| formula | system | functional | transition level above valence band (+3/+2) [eV] | transition level below conduction band (+3/+2) [eV] | transition level above valence band (+2/+1) [eV] | transition level below conduction band (+2/+1) [eV] | transition level above valence band (+1/0) [eV] | transition level below conduction band (+1/0) [eV] |
|---|---|---|---|---|---|---|---|---|
| Suzuki-type CdCl8Na6 | S_{Cl}, site 24e at 0.24 0 0 | hybrid DFT (HSE06) | 0.74 | 4.86 | 0.88 | 4.72 | 1.87 | 3.73 |